Computed values

Er2PCl2 (P-3m1) by r²SCAN+D4 → bulk modulus 33 GPa
Ag2 Ba3 S4 (C2/c, no. 15) by r2SCAN meta-GGA → bulk modulus 46 GPa
Cu1 Mg2 Zr1 (P4/mmm, no. 123) by r2SCAN meta-GGA → bulk modulus 70 GPa
Bi5 La4 Th1 (I4/m, no. 87) by r²SCAN+rVV10 → bulk modulus 59 GPa
Au6 Cu5 In1 (P2/m, no. 10) by r2SCAN meta-GGA → bulk modulus 146 GPa
Mo2SeS3 (P21/m) by r²SCAN+rVV10 → bulk modulus 55 GPa
Sr2PdZn (Amm2) by r2SCAN meta-GGA → bulk modulus 31 GPa
C2 Hf2 Ti1 (C2/m, no. 12) by r2SCAN meta-GGA → bulk modulus 176 GPa
As1 Ce1 N1 Ru1 (P4/nmm, no. 129) by r²SCAN+rVV10 → bulk modulus 109 GPa
BaGa2GeS6 (BGGS) (P1, no. 1) by r²SCAN+rVV10 → bulk modulus 40 GPa
CuTiO3 (copper(II) titanate) (P-1, no. 2) by r²SCAN+U → bulk modulus 143 GPa
Ir2 Sn3 (P6_3/mmc, no. 194) by r2SCAN meta-GGA → bulk modulus 147 GPa
Ga1 Si1 Zr2 (Amm2, no. 38) by r2SCAN meta-GGA → bulk modulus 135 GPa
Ba2 Bi3 K1 O9 (P-3m1, no. 164) by r2SCAN meta-GGA → bulk modulus 121 GPa
Ag1 O6 Te1 V1 (P-31c, no. 163) by r2SCAN meta-GGA → bulk modulus 86 GPa
Ba1 Mg6 Zn4 (P-6m2, no. 187) by r2SCAN meta-GGA → bulk modulus 44 GPa